According to PBE0-D3(BJ), the gas-phase reaction Si(NiPr2)(OMe)3 → Si(OMe)3 + NiPr2 has a Si-N bond distance to the departing ligand in the reactant complex of 1.693 Å, a total bond order to the leaving ligand (Wiberg-Mayer analysis) of 0.87, a reciprocal of the compliance constant of the bond that breaks of 469 N/m, a q_Bader(leaving ligand) in the reactant of -0.76 e and a non-ZPE-corrected dissociation energy to fragments in their unrelaxed geometries of 445 kJ mol⁻¹.
According to PBE0-D3(BJ), the gas-phase reaction SiCl2(NH3) → SiCl2 + NH3 has a Si-N bond distance to the departing ligand in the reactant complex of 2.035 Å, a total bond order to the leaving ligand (Wiberg-Mayer analysis) of 0.53, a reciprocal of the compliance constant of the bond that breaks of 97 N/m, a q_Bader(leaving ligand) in the reactant of 0.05 e and a non-ZPE-corrected dissociation energy to fragments in their unrelaxed geometries of 112 kJ mol⁻¹.